[HSE06] interstitial F near the a-HfO2/a-In3GaZn2O8 interface, 0.6 Å inside a-HfO2 from interface 2, Hf coordination number 1 (q = +1) and 2 (q = -1) (remark: one site in one model; a metastable level; includes a wider rearrangement of the stack; involves a charge at which the stack's own anions bond to each other; not converged with the cell's size; this method missed its lab check): defect level (+1/0) above EV of a-In3GaZn2O8 = 1.61 eV, thermodynamic transition level (+1/0), energy below the conduction band minimum of amorphous In3GaZn2O8 = 0.65 eV, defect level (+1/0) above EV of a-HfO2 = 1.57 eV, thermodynamic transition level (+1/0), energy below the conduction band minimum of amorphous HfO2 = 3.99 eV